First-principles data

trigonal CsTiO6Br in P312, no. 149 by r2SCAN+D3(BJ) (remark: without LO-TO splitting) => top optical phonon 688 cm⁻¹